O-loss channel forming Hf(OH)2⁻ in DEA to gaseous HfO(OH)2 | r2SCAN-D4//ωB97X-D3(BJ) (remark: not checked against measurements) | minimum energy thermochemically required for the reaction at 0 K 6.94 eV
electron-induced dipolar dissociation of gaseous Pt(PF3)2 into Pt(PF3)⁺ and PF3⁻ | r2SCAN-D4//ωB97X-D3(BJ) (remark: not checked against measurements) | minimum energy thermochemically required for the reaction at 0 K 11.03 eV
gas-phase dissociative ionization e⁻ + RhCp(CO)(py) → RhCp(CO)⁺ + pyridine + 2 e⁻, py: pyridine | PBE0-D3(BJ)//ωB97X-D3(BJ) (remark: not checked against measurements) | minimum energy thermochemically required for the reaction at 0 K 8.28 eV
the gas-phase dissociative electron attachment e⁻ + ZnCl2(PH3) → ZnCl(PH3)⁻ (as loosely held pieces) + Cl | CCSD(T)//ωB97X-D3(BJ) (remark: not checked against measurements) | minimum energy thermochemically required for the reaction at 0 K 2.54 eV